GGA-PBEsol predicts that ordered Sc0.8Al0.2N [Immm] (+0.8% biaxial strain in the (010) plane) has a unit-cell edge length a of 3.124 Å, a cell length b of 4.412 Å, a c-axis length of 15.60 Å, a density of 4.275 g/cm³, an average nearest-neighbor distance of 2.176 Å and a shortest N nearest-neighbour distance of 2.132 Å.
GGA-PBE predicts that TiNbN2 [P4/mmm] has a unit-cell edge length a of 3.077 Å, a c-axis length of 4.325 Å, a density of 6.844 g/cm³, an average nearest-neighbor distance of 2.162 Å, a shortest Nb nearest-neighbour distance of 2.162 Å and a longest Nb–X distance (X = first-shell neighbor) of 2.176 Å.
GGA-PBEsol gives SrCaNi4As4 [C2/m] (+1% uniaxial strain along [100]) a unit-cell edge length a of 10.87 Å, a cell length b of 4.073 Å, a c-axis length of 8.155 Å, a density of 6.595 g/cm³, an average nearest-neighbor distance of 2.498 Å and a shortest As nearest-neighbour distance of 2.323 Å.
GGA-PBE gives MgAg2SnSe4 [C2/m] a unit-cell edge length a of 13.25 Å, a cell length b of 3.958 Å, a c-axis length of 6.921 Å, a density of 6.223 g/cm³, an average nearest-neighbor distance of 2.758 Å and a lattice angle β of the conventional cell of 97.27 °.
GGA-PBEsol predicts that BaCaNb2O6 [P4/mmm] (-0.75% biaxial strain in the (110) plane) has a unit-cell edge length a of 4.032 Å, a c-axis length of 7.995 Å, a density of 5.868 g/cm³, an average nearest-neighbor distance of 2.158 Å, a shortest Ca nearest-neighbour distance of 2.777 Å and a longest Ca–X distance (X = first-shell neighbor) of 2.872 Å.
GGA-PBE gives CdGaS2Cl [P2/m] a unit-cell edge length a of 4.423 Å, a cell length b of 3.532 Å, a c-axis length of 7.820 Å, a density of 3.887 g/cm³, an average nearest-neighbor distance of 2.497 Å and a lattice angle β of the conventional cell of 99.90 °.
GGA-PBEsol predicts that CoAgCuPd [P3m1] (+0.8% biaxial strain in the (0001) plane) has a unit-cell edge length a of 4.853 Å, a c-axis length of 8.785 Å, a density of 9.364 g/cm³, an average nearest-neighbor distance of 2.507 Å, a shortest Co nearest-neighbour distance of 2.415 Å and a longest Co–X distance (X = first-shell neighbor) of 2.692 Å.
PBE+D3(BJ) predicts that Ga4TeSe2S [P3m1] has a unit-cell edge length a of 3.819 Å, a c-axis length of 15.87 Å, a density of 4.942 g/cm³, an average nearest-neighbor distance of 2.474 Å, a shortest S nearest-neighbour distance of 2.420 Å and a longest S–X distance (X = first-shell neighbor) of 2.420 Å.
GGA-PBEsol predicts that CuSbSe2 [R-3m] has a unit-cell edge length a of 3.917 Å, a c-axis length of 18.57 Å, a density of 6.930 g/cm³ and an average nearest-neighbor distance of 2.682 Å.
r²SCAN gives CoPd2Si6 [Immm] (at 2.5 GPa) a unit-cell edge length a of 3.842 Å, a cell length b of 5.768 Å, a c-axis length of 11.67 Å, a density of 5.652 g/cm³, an average nearest-neighbor distance of 2.332 Å and an average distance from the Pd site to its 8 nearest neighbors of 2.471 Å.
GGA-PBE gives InScNP [P3m1] (+2.25% biaxial strain in the (0001) plane) a unit-cell edge length a of 3.922 Å, a c-axis length of 6.113 Å, a density of 4.175 g/cm³, an average nearest-neighbor distance of 2.294 Å, a shortest N nearest-neighbour distance of 2.209 Å and a longest N–X distance (X = first-shell neighbor) of 2.279 Å.
GGA-PBEsol predicts that Ta2NbN3 [P-62c] has a unit-cell edge length a of 5.184 Å, a c-axis length of 5.792 Å, a density of 12.24 g/cm³ and an average nearest-neighbor distance of 2.073 Å.
PBE+D3(BJ) predicts that AlB2Sb3 [P-6m2] has a unit-cell edge length a of 3.698 Å, a c-axis length of 22.10 Å, a density of 5.252 g/cm³ and an average nearest-neighbor distance of 2.238 Å.
r²SCAN gives TaGeSi [Fdd2] a unit-cell edge length a of 4.866 Å, a cell length b of 8.696 Å, a c-axis length of 8.736 Å, a density of 10.12 g/cm³, an average nearest-neighbor distance of 2.566 Å and a shortest Si nearest-neighbour distance of 2.533 Å.
GGA-PBEsol predicts that MoRuPt4Si6 [Pm] has a unit-cell edge length a of 5.443 Å, a cell length b of 3.518 Å, a c-axis length of 9.017 Å, a density of 11.02 g/cm³, an average nearest-neighbor distance of 2.428 Å and a lattice angle β of the conventional cell of 90.34 °.
GGA-PBEsol predicts that Ba2TiPbO6 [P4/mmm] has a unit-cell edge length a of 4.149 Å, a c-axis length of 8.248 Å, a density of 7.319 g/cm³ and an average nearest-neighbor distance of 2.180 Å.